- Ba8Mn3Os4WO24 in R-3m: r²SCAN with spin-orbit coupling, self-consistent self-consistent anisotropy constant K in r2SCAN -14.60 MJ/m³, self-consistent anisotropy energy per magnetic atom in r2SCAN -7.253 meV